At the r²SCAN+rVV10 and r²SCAN level, cotunnite-type SnCl2 shows an electron Fröhlich coupling constant of 5.42, a polaron binding energy E_pol (electron) of 135 meV, a Frohlich coupling strength for holes of 5.40, a binding energy E_pol of a hole polaron of 138 meV and an effective longitudinal optical phonon frequency of 23 meV.
At the r2SCAN level, Li2SeO4·H2O [P2_1, #4] shows an electron Fröhlich coupling constant of 2.93, a polaron binding energy E_pol (electron) of 198 meV, a polaron mass for electrons of 1.3 m0, a Frohlich coupling strength for holes of 13.7 and an effective longitudinal optical phonon frequency of 65 meV.
According to r²SCAN+rVV10 and r²SCAN, Pb2O3 [Cmcm, #63] has an electron Fröhlich coupling constant of 1.53, a polaron binding energy E_pol (electron) of 68 meV, a polaron mass for electrons of 0.67 m0, a Frohlich coupling strength for holes of 2.58, a binding energy E_pol of a hole polaron of 117 meV and a hole polaron effective mass of 2.4 m0.
According to r2SCAN, ScInP2O8 [I-4m2, #119] has an electron Fröhlich coupling constant of 2.05, a polaron binding energy E_pol (electron) of 155 meV, a polaron mass for electrons of 0.82 m0, a Frohlich coupling strength for holes of 4.83, a binding energy E_pol of a hole polaron of 387 meV and an effective longitudinal optical phonon frequency of 73 meV.
At the r²SCAN+rVV10 and r²SCAN level, ZnMgSe2 [R3m, #160] shows an electron Fröhlich coupling constant of 0.520, a polaron binding energy E_pol (electron) of 18 meV, a polaron mass for electrons of 0.17 m0, a Frohlich coupling strength for holes of 1.16, a binding energy E_pol of a hole polaron of 41 meV and a hole polaron effective mass of 0.94 m0.
According to r²SCAN+rVV10 and r²SCAN, Ba4CaTe5 [R-3m] has an electron Fröhlich coupling constant of 1.59, a polaron binding energy E_pol (electron) of 31 meV, a polaron mass for electrons of 0.52 m0, a Frohlich coupling strength for holes of 1.80, a binding energy E_pol of a hole polaron of 35 meV and a hole polaron effective mass of 0.73 m0.
According to r²SCAN+rVV10 and r²SCAN, Sr3Sb2Te2S4 [R-3m, #166] has an electron Fröhlich coupling constant of 1.15, a polaron binding energy E_pol (electron) of 25 meV, a polaron mass for electrons of 0.28 m0, a Frohlich coupling strength for holes of 2.66, a binding energy E_pol of a hole polaron of 59 meV and a hole polaron effective mass of 2.4 m0.
At the r2SCAN level, rhombohedral β-CuSCN shows an electron Fröhlich coupling constant of 1.20, a polaron binding energy E_pol (electron) of 22 meV, a polaron mass for electrons of 1.5 m0, a Frohlich coupling strength for holes of 0.903, a binding energy E_pol of a hole polaron of 17 meV and a hole polaron effective mass of 1.1 m0.